| Compound | Space group | Case | Functional | Remark | Result | observed |
|---|---|---|---|---|---|---|
| orthorhombic PdW₃Ge₂Si₃ | #42 | - | rev-vdW-DF2 | - | density of states within about 0.4 eV of the Fermi level 0.544 states/eV per atom | - |
| cotunnite-type BaH₂ | - | substitutional yttrium on the barium site, 1-in-8 replacement | r2SCAN meta-GGA | - | lattice constant a 6.687 Å; lattice constant b 4.095 Å; lattice constant c 7.580 Å; mean distance from the doped site to its 9 nearest neighbours 2.357 Å; change in volume per atom -6.161 % | - |
| TiNbO4 | Cmmm | (010) surface, 13.4 Å film | DFT-LDA | - | work function 4.61 eV | - |
| orthorhombic ReMo₃S₈ | #25 | - | PBE+D3(BJ) | - | lattice constant a 3.133 Å; lattice constant b 12.05 Å; lattice constant c 5.451 Å | - |
| monoclinic PdPtSi₂ | #11 | (010) facet, t_film = 7.1 Å | rev-vdW-DF2 | - | density of states within about 0.2 eV of the Fermi level 0.365 states/eV per atom | - |
| WMo2S3Se3 | Cm | sheet, 2 layers | PBE+D3(BJ) | - | calculated band gap 1.16 eV | - |
| tetragonal CuBrI | #115 | substitutional tellurium on the bromine site, 1-in-8 replacement | PBE+D3(BJ) | - | lattice constant a 3.861 Å; lattice constant c 11.33 Å; mean distance from the doped site to its 2 nearest neighbours 2.519 Å; change in volume per atom -0.903 % | - |
| rhombohedral Al₂GaYO₆ | #146 | - | DFT (PBEsol) | - | energy of mixing from GaAlO3 and YAlO3 in the R32 structure -18.02 meV/atom | - |
| hexagonal MnHfGe | #189 | (101̄0) facet, t_film = 11.3 Å | DFT (PBEsol) | - | net magnetic moment 0.70 μB per atom | - |
| MnP-type NiSi | #62 | (100) facet, t_film = 10.2 Å | RPBE | doubtful: it includes the strain energy of another functional's geometry | surface energy 1.99 J/m² | - |
| Al4P2S3 | P-6m2 | - | PET-MAD-S 1.6 (machine-learned potential) | - | shear modulus (Hill average) 30.82 GPa; Young's modulus (Hill average) 82.23 GPa; elastic constant C11 164.2 GPa; elastic constant C12 75.50 GPa; elastic constant C13 34.06 GPa; elastic constant C33 138.4 GPa | - |
| rhombohedral Sb₂S₃ | #166 | - | PBE+D3(BJ) | - | lattice constant a 3.880 Å; lattice constant c 27.16 Å; density 4.779 g/cm³; mean distance to the nearest neighbour 2.705 Å; mean spacing of the layers 9.055 Å | Sb2S3 (Pnma): density = 4.64 g/cm³ (288 to 298 K) |
| hexagonal Ta₅Si₃ | - | neutral tantalum vacancy (8-fold site), 32-site supercell, μ_Ta at the Ta-rich limit | BLYP | doubtful: it includes the strain energy of another functional's geometry | formation energy 0.25 eV | - |
| MnBi2Te4 | R-3m | - | SevenNet-0+D3(BJ) (machine-learned potential) | - | formation energy -0.22 eV per atom | - |
| orthorhombic ordered Hf₀.₂₅Zr₀.₇₅N | #65 | - | r2SCAN meta-GGA | - | lattice constant a 6.471 Å; lattice constant b 9.140 Å; lattice constant c 3.227 Å | - |
| monoclinic ordered Ta₀.₅Nb₀.₅P | #7 | - | r2SCAN meta-GGA | - | formation energy -1.07 eV per atom | - |
| orthorhombic ordered Mg₀.₂₅Cd₀.₇₅O | #38 | (010) facet, t_film = 13.0 Å | DFT (PBE) | - | electron affinity 4.92 eV | - |
| orthorhombic RuWO₄ | #65 | (100) facet, t_film = 13.5 Å | DFT (PBE) | - | density of states within about 0.2 eV of the Fermi level 0.534 states/eV per atom | - |
| cubic Ag₂O | - | substitutional nitrogen on the oxygen site, 1-in-8 replacement | r2SCAN meta-GGA | - | lattice constant a 4.739 Å; mean distance from the doped site to its 4 nearest neighbours 2.001 Å; change in volume per atom -0.938 % | - |
| cubic HfSiO₄ | #216 | substitutional gallium on the silicon site, 1-in-4 replacement | RPBE | - | net spin moment of the cell 1 μB; largest spin moment on one atom 0.100 μB | - |
| orthorhombic TiGeSi | #43 | - | DFT (PBEsol) | - | volume 14.6 Å³ per atom | - |
| monoclinic ordered Hf₀.₂₅Zr₀.₂₅Ti₀.₅O₂ | #8 | substitutional palladium on the titanium site (6-fold site), with 16.7% palladium | r2SCAN+rVV10 | - | calculated widest gap near the Fermi level 1.931 eV; calculated gap between filled and empty levels 1.931 eV | - |
| CdSe | - | thin film exposing the (110) face, film thickness ~9 Å | r2SCAN+D3(BJ) | - | ionization potential 5.98 eV | - |
| orthorhombic PtHfSi₂ | #26 | (010) facet, t_film = 20.4 Å | r2SCAN meta-GGA | doubtful: it includes the strain energy of another functional's geometry | surface energy 2.63 J/m² | - |
| orthorhombic ordered Sn₀.₂₅Ge₀.₂₅Si₀.₅O₂ | #35 | - | rSCAN | doubtful: it includes the strain energy of another functional's geometry | formation energy -2.26 eV per atom | - |
| LuScSi2O7 | C2 | N substituting for O (site 1 of 4), 1 in 21 | DFT (PBE) | - | substitution energy 5.25 eV | - |
| monoclinic PdPtTe₂S₂ | #6 | substitutional bromine on the sulfur site (next to 2 Pd and 1 Pt), 1-in-8 replacement | r2SCAN+rVV10 | doubtful: it includes the strain energy of another functional's geometry | substitution energy 0.10 eV | - |
| tetragonal Mg₄BaSi₃ | #123 | neutral interstitial hydrogen, 32 atoms/cell | DFT (PBEsol) | - | density of states within about 0.4 eV of the Fermi level 0.197 states/eV per atom | - |
| Sn5Si7 | Cm | - | DFT (PBEsol) | - | formation energy 0.13 eV per atom | - |
| triclinic WMoNbS₆ | #1 | - | PBE+D3(BJ) | - | density 5.978 g/cm³; mean distance to the nearest neighbour 2.409 Å; lattice constant a 5.561 Å; lattice constant b 5.562 Å; lattice constant c 6.145 Å; mean distance from W to its 6 nearest neighbours 2.405 Å | - |
| trigonal La₂O₂Se | #164 | (112̄0) facet, t_film = 6.1 Å | DFT (PBEsol) | - | electron affinity 2.01 eV | - |
| orthorhombic Au₂S₃ | #43 | - | MACE-MPA-0 (machine-learned potential) | - | volume 22.3 Å³ per atom | - |